First-principles data

Q: What does PBEsol+DMFT give for molybdenum vanadium tin sulfide (Mo2VSnS8) in Imm2, No. 44?
A: The calculated band gap is 0.0 eV.